Computed values

Crystal & Symmetry & Case & Theory & Remark & Hole effective mass m$_h$* harmonically averaged over directions [m_0] \\
\hline
CSe$_2$ & P4$_2$/mnm & shear strain of +1.5% between the [110] and [001] directions & LAK & doubtful & 0.935 \\